HSE06 gives CsBeVS₃ (Cmcm) a net spin moment of 0.00 Bohr magnetons per atom.
r2SCAN predicts that Fe₄CN₃ (P4̄3m) has a net spin moment of 0.00 Bohr magnetons per atom.